r2SCAN+U gives MnO9Sr3Ti2 (P-3m1) a shear modulus of 124 GPa and a Young's modulus of 305 GPa.